DFT results

chalcopyrite BeSnAs2 (carriers: electrons) was studied in HSE06, where its electron mass in HSE06, in the lightest direction equals 0.23 mₑ, its electron mass in HSE06, in the heaviest direction equals 1.54 mₑ, its assured density-of-states mass of the electrons in HSE06 equals 0.69 mₑ, its complexity factor of the electrons in HSE06 equals 3.2, its assured complexity factor of the electrons in HSE06 equals 3.2 and its least vertical distance from the electrons' band to the next, near its edge, in HSE06 equals 0.12 eV.
orthorhombic FeBrCl [Cmc2_1] (carriers: electrons) was studied in HSE06 (remark: without spin-orbit coupling), where its electron mass in HSE06, in the lightest direction equals 0.59 mₑ, its assured density-of-states mass of the electrons in HSE06 equals 2.89 mₑ, its complexity factor of the electrons in HSE06 equals 2.6, its assured complexity factor of the electrons in HSE06 equals 2.6, its least vertical distance from the electrons' band to the next, near its edge, in HSE06 equals 1.13 eV and its least vertical distance from the electrons' band to the next, near its edge, in HSE06, up to 5 eV equals 1.13 eV.
Within HSE06, cubic aluminum nitride [F-43m] (carriers: electrons) is found to have an electron mass in HSE06, in the lightest direction of 0.37 mₑ, an electron mass in HSE06, in the heaviest direction of 0.37 mₑ, an assured density-of-states mass of the electrons in HSE06 of 0.77 mₑ, a complexity factor of the electrons in HSE06 of 3 and an assured complexity factor of the electrons in HSE06 of 3.
Within HSE06, monoclinic Cd3SbCl3 [Pm] (carriers: both) is found to have an electron mass in HSE06, in the lightest direction of 0.24 mₑ, an electron mass in HSE06, in the heaviest direction of 0.31 mₑ, a density-of-states mass of the electrons in HSE06 of 0.26 mₑ, an assured density-of-states mass of the electrons in HSE06 of 0.26 mₑ, a complexity factor of the electrons in HSE06 of 0.9 and an assured complexity factor of the electrons in HSE06 of 0.9.